DFT results

crystal	space group	method	remark	E_f [eV atom⁻¹]
BaYFe₂O₅	P4/mmm, #123	hybrid DFT (HSE06)	not the ground state	-2.47
Mg₄La₄BiAs₃O₂	Amm2, #38	MACE-MPA-0 (machine-learned potential)	-	-1.48
Mg₂Sn₂SiO₈	C2/m, #12	DFT (PBEsol)	-	-2.19
Sn₂TiSe₆	P-31m, #162	SCAN+rVV10	-	-0.59
Ba₄AgAu₂Bi	R-3m, #166	SOGGA11	doubtful: it includes the strain energy of another functional's geometry	-0.57
Y₆Cu₄AgAu	I4/mmm, #139	DFT-LDA	doubtful: it includes the strain energy of another functional's geometry	-0.37
BaIrGa₆	P4/mmm, #123	SevenNet-0 (machine-learned potential)	-	-0.44
Mg3LuSc2N3O3	C2/m	hybrid DFT (HSE06)	-	-2.31
ordered TiTa₀.₅Nb₀.₅NiGe₅	I4/mmm, #139	DFT (r2SCAN)	doubtful: it includes the strain energy of another functional's geometry	0.00
TaVPd₁₀	C2/m, #12	DFT (r2SCAN)	-	-0.33
PbHg₄SeTe₄	Imm2, #44	DFT (r2SCAN)	-	-0.22
Sr₆N₂BiSb	Fm-3m, #225	optB88-vdW	doubtful: it includes the strain energy of another functional's geometry	-1.07
Rb2NaNbO4	I-42m	DFT (PBEsol)	-	-2.15
AgCa₂AlTe₄	I-42m, #121	DFT (r2SCAN)	-	-1.00
NbSn₂S₃Se₃	R3, #146	r2SCAN+rVV10	-	-0.67
In5AlAs4Sb2	P3m1	DFT-LDA	doubtful: it includes the strain energy of another functional's geometry	-0.16
Ti2Nb3CrN6	P3m1	DFT (r2SCAN)	-	-1.33
ZrMoNi₂Ge₄	P4mm, #99	SevenNet-l3i5 (machine-learned potential)	doubtful: it relaxed to a cell whose proportions differ from the given one's by over 8%	-0.44
MnFe₆	C2/m, #12	DFT (r2SCAN)	not the ground state; doubtful: it includes the strain energy of another functional's geometry	0.47
Cu₆Hf₂TaAs₆	P-31m, #162	PET-MAD-S 1.6 (machine-learned potential)	-	-0.37
Ba2Ni2Pd2Sb3	I-4m2	DFT (r2SCAN)	-	-0.59
TaPt₂	Fd-3m, #227	MACE-MPA-0 (machine-learned potential)	-	-0.26
C₁₀H₆F₆N₂O₂	P-1, #2	r2SCAN+D3(BJ)	doubtful: it includes the strain energy of another functional's geometry	-0.75
V₂S₃ (vanadium(III) sulfide)	R-3c, #167	SCAN	doubtful: it includes the strain energy of another functional's geometry	-1.05